r²SCAN+rVV10 predicts that CsAcSnS₃ (P2₁/m) has an electron effective mass along b of 0.20 m0, an electron effective mass at 9° from the a axis of 5.9 m0 and a me* at 9° from the ab-plane normal of 13 m0.
r²SCAN+U+rVV10 predicts that In₃CrCl₆ (R3̄c) has a me* (∥ ab) of 3.8 m0 and an electron effective mass along [001] of 2.8 m0.
DFT-r2SCAN gives BaNd₂ZnS₅ (I4/mcm) a me* (∥ ab) of 0.38 m0 and an electron effective mass along [001] of 1.2 m0.
DFT-r2SCAN predicts that Ca₆AsP₂N (P2₁/c) has a me* at 6° from the ab-plane normal of 0.63 m0 and an electron mass transverse to that direction of 0.44 m0.
r²SCAN+rVV10 predicts that C₁₀H₂₂Cl₂CuN₂O₈S₂ (P1̄) has a conduction-band effective mass at 15° from [111] of 9.6 m0 and an electron effective mass at 18° from the a axis of 16 m0.
r²SCAN+U predicts that Fe₂P₂O₇·2H₂O (P2₁/c) has an effective electron mass at 7° to the a* axis of 47 m0.
DFT-r2SCAN gives epsilon-Bi2O3 (Pccn) an electron effective mass along b of 0.42 m0, a me* along a of 0.66 m0 and an electron effective mass along [001] of 0.89 m0.
r²SCAN+rVV10 gives C₅H₆ClCrNO₃ (Cc) an electron effective mass along b of 22 m0 and an electron effective mass at 8° from the a axis of 29 m0.
DFT-r2SCAN predicts that K₃Mg₂PaO₆ (C2/m) has a me* at 19° from the ab-plane normal of 12 m0.
DFT-r2SCAN predicts that RbTb2CuS4 (Cmcm) has a me* along a of 0.31 m0, an electron effective mass along b of 0.98 m0 and an electron effective mass along [001] of 2.2 m0.
r²SCAN+U gives KSrCrO₄ (Pnma) an electron effective mass along b of 2.5 m0, an electron effective mass along [001] of 10 m0 and a me* along a of 10 m0.
r²SCAN+rVV10 predicts that K₃BiP₂S₈ (P2₁2₁2₁) has a me* along a of 0.94 m0, an electron effective mass along [001] of 2.0 m0 and an electron effective mass along b of 3.2 m0.
DFT-r2SCAN predicts that K3LaTe2O9 (P63/mmc) has a me* (∥ ab) of 0.70 m0 and an electron effective mass along [001] of 0.56 m0.
r²SCAN+rVV10 predicts that In2Sn2S5 (C2/m) has a conduction-band effective mass at 25° from [101̄] of 0.24 m0, an electron effective mass along b of 0.26 m0 and a conduction-band effective mass at 24° from [101] of 1.1 m0.
r²SCAN+rVV10 gives C7H9NO2S (P1) an electron effective mass at 3° from the a axis of 1.2 m0, a conduction-band effective mass at 6° to the b direction of 4.7 m0 and a me* at 5° from the ab-plane normal of 12 m0.
DFT-r2SCAN predicts that NaPuSiS₄ (P1̄) has a conduction-band effective mass at 4° from [11̄0] of 3.7 m0.